Calculated properties

| formula | symmetry | case | theory | remark | core-level Re 4f binding-energy shift (relative to Re on W's site at charge +1) [eV] |
|---|---|---|---|---|---|
| 2H-tungsten diselenide | P6_3/mmc | Re_W–H_i, 2H polytype, at the measured lattice, charge 0, atom: Re with 6 Se at 2.44 to 2.58 Å and 2 W at 2.97 to 2.99 Å, part of the defect | PBEsol ΔSCF on r2SCAN geometries | such values missed their lab check, which had only other elements; the frozen core may make Re's shifts too large | -1.18 |